DFT results

- polar Pca2₁ phase of HfO2 with 3.12 cat.% Sr and compensating vacancies on 1.56% of O sites, (111) thin film, -2% epitaxial strain, one Hf31SrO63 SQS supercell, lowest unconstrained path found for ferroelectric switching of 32 f.u.: HSE06 on r²SCAN+rVV10 geometries (remark: not checked against measurements) ΔEsw (switching barrier) 26.7 meV per formula unit
- polar Pca2₁ phase of Hf0.5Zr0.5O2 with 6.25 cat.% Al and compensating vacancies on 1.56% of O sites, (001) thin film, -1% epitaxial strain, one Hf15Zr15Al2O63 SQS supercell, lowest unconstrained path found for ferroelectric switching of 32 f.u.: r²SCAN+rVV10 (remark: not checked against measurements) ΔEsw (switching barrier) 30.6 meV per formula unit
- w-AlN:B with B at 16.7% of cation sites, located in every other (0001) cation plane, σ = 0, Al40B8N48 cell, lowest unconstrained +P → −P path found for 48 f.u.: r²SCAN+rVV10 (remark: not checked against measurements) ΔEsw (switching barrier) 80.0 meV per formula unit
- Pca21-phase Hf0.5Zr0.5O2 doped with 12.5% La and 6.25% Ge (cation-site basis) and containing 3.12% compensating O vacancies (O-site basis), zero stress, single Hf13Zr13La4Ge2O62 SQS, homogeneous polarization switching via Pbcm, O ions crossing the cation planes: r²SCAN+rVV10 (remark: not checked against measurements; includes an atom's hop to another site) ΔEsw (switching barrier) 186.2 meV per formula unit, relative energy of the reversed state (initial state = 0, dopants not redistributed) 31.0 meV per formula unit, c-axis spontaneous polarization, half the polarization change on switching 75.5 μC/cm²